DFT results

At the PBEsol level, Cs2MgS2O6 (R-3m) shows an electron effective mass of 1.17 electron masses.